Simulation summary

Task: estimate the HSE06 with spin-orbit coupling result for trigonal BaMg2N2 (space group P-3m1, No. 164).
Answer: HSE06 direct–fundamental gap difference including SOC 0.35 eV and spin–orbit lowering of the HSE06 gap E_g 0.01 eV

Q: What does HSE06 with spin-orbit coupling give for herzenbergite (SnS)?
A: The HSE06 direct–fundamental gap difference including SOC is 0.52 eV and the spin–orbit lowering of the HSE06 gap E_g is 0.03 eV.

Q: What does HSE06 with spin-orbit coupling give for monoclinic CuGeSiP3 (space group Cc, No. 9)?
A: The HSE06 direct–fundamental gap difference including SOC is 0.50 eV and the spin–orbit lowering of the HSE06 gap E_g is 0.00 eV.

Q: What does HSE06 with spin-orbit coupling give for cubic K2Sn2O3 (space group I213, No. 199)?
A: The HSE06 direct–fundamental gap difference including SOC is 0.02 eV and the spin–orbit lowering of the HSE06 gap E_g is 0.11 eV.